Simulation summary

r2SCAN gives triclinic Ca4SiN4 in No. 2 a magnetic moment per atom of 0.00 μ_B/atom.
r2SCAN gives cubic IrPt6CuSi4(111) in No. 215 (remark: on the IrPt3 side of (111), next to Ir) an activation barrier Ea for dissociative adsorption of CH4(g) calculated with the r2SCAN functional of 0.25 eV, a r2SCAN CH4* dissociation barrier of 0.41 eV, a r2SCAN saddle-point energy for CH4 dissociation of 0.25 eV and a DFT-r2SCAN energy of side-by-side CH4 dissociation products of -0.15 eV.
r2SCAN+rVV10 gives rhombohedral BaPtAl in No. 166 (remark: the magnetic order is undecided) a site magnetic moment (max.) of 0.03 μ_B, a spontaneous magnetization of 0.03 T and a Fermi-level spin polarization magnitude of 29 %.
r2SCAN predicts that tetragonal GaTi8N4 in No. 87 has a crystal elongation from the Wulff construction of 1.09, a flatness of the Wulff construction of 1, a dominant facet family's share of the equilibrium crystal shape (ECS) area of 32 %, an area-averaged γ of the equilibrium crystal shape (ECS) of 2.20 J m⁻², an E_form (5 nm NP) of -1.167 eV per atom and an equilibrium crystal shape (ECS) sphericity Ψ of 0.95.
r2SCAN predicts that orthorhombic Co5Ga3 in No. 65 has a site magnetic moment (max.) of 2.21 μ_B, a spontaneous magnetization of 0.76 T, a Fermi-level spin polarization magnitude of 43 % and a ferromagnetic stabilization energy relative to the lowest competing magnetic order of 39 meV per magnetic atom.
r2SCAN predicts that the (001) surface of Ni3PdAu2 in C2/m has a WF of 4.87 eV.
HSE06 predicts that monoclinic Bi23MoAs7Te24Se in No. 8 has a theoretical electronic band gap of 0.00 eV.
r2SCAN predicts that the (111) surface of OsBe4Ge in F-43m has a surface energy σ of 1.49 J m⁻².
HSE06 predicts that monoclinic CdSi12O24 in No. 8 has a theoretical electronic band gap of 3.95 eV.
r2SCAN predicts that WNiP2 in Pmn21 has a magnetic moment per atom of 0.00 μ_B/atom.
r2SCAN+rVV10 gives the (102) surface of monoclinic HfSe3 (hafnium triselenide) in No. 11 a surface energy σ of 0.31 J m⁻².
r2SCAN predicts that triclinic FeCo47Si23B in No. 1 has a mean atomic volume of 10.4 A^3/atom.